Computed values

[r²SCAN] monoclinic hafnium oxide, point defect Li(Hf), net spin 2 μB at charge +1 and 1 μB at charge 0 (remark: the same atoms are lower as another defect; one charge would lose its carrier to a band; such values missed their lab check): effective phonon energy (charge +1, along the +1/0 configuration coordinate) = 25 meV, relaxation energy (charge 0, from the geometry of charge +1) = 1.04 eV, Huang Rhys factor (charge 0, from the geometry of charge +1) = 24, effective phonon energy (charge 0, along the +1/0 configuration coordinate) = 37 meV, emission width at 0 K (electron capture at charge +1) = 0.52 eV